CoNiSi4 [C2/m], (100) surface, 12.3 Å film / GGA-PBE / workfunction: 4.88 eV
MoSTe [R3m, No. 160], ultrathin sheet, thickness of 2 layers / LDA (remark: doubtful) / workfunction: 6.08 eV
Ir2Ni [P-3m1, No. 164], (0001) surface, 12.8-Å-thick slab / GGA-PBE / workfunction: 5.54 eV
NbNi2Al [Fm-3m, No. 225], (110) surface, 4.2-Å-thick slab / GGA-PBEsol / workfunction: 4.56 eV
AlRu, thin film exposing the (110) face, ca. 8 Å thick, outermost aluminum exchanged for gallium / GGA-PBEsol / workfunction: 4.73 eV
NiSi, thin film exposing the (001) face, ≈11-Å-thick layer / GGA-PBEsol / workfunction: 4.47 eV
SbNbS4 [P2/m], sheet, 1 layer / PBE+D3(BJ) / workfunction: 5.59 eV
Ag3Sn, thin film exposing the (100) face, ≈7-Å-thick layer / r2SCAN+SOC / workfunction: 4.39 eV
Mo3Al [Immm, No. 71], (010) surface, 8.8-Å-thick slab / r2SCAN+rVV10 / workfunction: 4.88 eV
TiTaC2 [R-3m], (10-10) surface, 4.5 Å film / GGA-PBEsol / workfunction: 4.36 eV
Ir2B3 [C2/m], (100) surface, 15.7 Å film / GGA-PBE / workfunction: 5.30 eV
Co2ZnSn [P4/mmm, No. 123], (110) surface, 6.4-Å-thick slab / GGA-PBEsol / workfunction: 4.70 eV
MoCo2B4 [Immm, No. 71], (001) surface, 12.4-Å-thick slab / GGA-PBEsol / workfunction: 5.11 eV
millerite (NiS), (11-20) surface, 4.7-Å-thick slab / GGA-PBEsol / workfunction: 5.16 eV
HfSTe, sheet / r²SCAN (remark: doubtful) / workfunction: 4.67 eV
B1 ScN, (001) surface, 18.1-Å-thick slab / GGA-PBE / workfunction: 3.57 eV